Calculated properties

tetragonal molybdenum disilicide (I4/mmm), cleavage along a (001) plane decorated with C interstitials, C11b structure, 2.44 C per nm² or 1 per 4 primitive cells of the plane, neutral cell, cut between atomic planes 1.33 Å apart, with Si outermost on both sides | r2SCAN+rVV10 on r2SCAN geometries (remark: not checked against measurements) | rigid ΔW_sep per C atom (doped minus pure crystal): -2.93 eV | ideal cleavage strength (rigid separation, estimated at the opening where the r2SCAN stress peaks): 31.4 GPa | relative change in peak traction compared with the pure crystal, estimated at the r2SCAN peak opening: -13.6 %